Simulation summary

Calculations on the CH3 + O → CH2 + OH reaction with all species adsorbed on Cu(111) with harmonic transition-state theory on RPBE//rev-vdW-DF2 yield a base-10 logarithm of the per-site forward rate constant in s⁻¹ at 200 °C and unit coverages of 1.8, a base-10 logarithm of the per-site forward rate constant in s⁻¹ at 300 °C and unit coverages of 3.7, a base-10 logarithm of the per-site forward rate constant in s⁻¹ at 400 °C and unit coverages of 5.1 and a log10 of the reverse rate coefficient in s⁻¹ per surface site at 300 °C, for unit coverages of the reacting species of 5.7.
With harmonic transition-state theory on RPBE//rev-vdW-DF2, we obtain for the reaction Ti(cyclo[CCHCHCHCH])(CH3)2(Cp)* → Ti(CH3)2(Cp)* + cyclo[CCHCHCHCH]* on Si-terminated C54-TiSi2(111) (remark: the path may rise further; only an estimate, as no saddle converged) a log10 k_f(200 °C) in s⁻¹ of 1.8, a log10 k_f(300 °C) in s⁻¹ of 3.7 and a log10 k_f(400 °C) in s⁻¹ of 5.1.
With harmonic transition-state theory on RPBE//rev-vdW-DF2, we obtain for the reaction CHCHCHCCH* → CHCHCH* + CHC* on Si-terminated MnP-type RhSi(011) (axes b < a < c) a log10 k_f(200 °C) in s⁻¹ of 0.6, a log10 k_f(300 °C) in s⁻¹ of 2.9, a log10 k_f(400 °C) in s⁻¹ of 4.5 and a log10 of the reverse rate coefficient in s⁻¹ per surface site at 300 °C, for unit coverages of the reacting species of 2.2.
With harmonic transition-state theory on rev-vdW-DF2, we obtain for the elementary step HCHO* + * → CH2* + O* on Al3Ti(110) with Al termination (remark: this method missed its lab check on barriers) a log10 k_f(200 °C) in s⁻¹ of 9.6, a log10 k_f(300 °C) in s⁻¹ of 10.3, a log10 k_f(400 °C) in s⁻¹ of 10.7, a log10 of the reverse rate coefficient in s⁻¹ per surface site at 300 °C, for unit coverages of the reacting species of -6.2 and a log10 of the fraction of gas-phase collisions with the surface that lead to reaction at 300 °C of 0.0.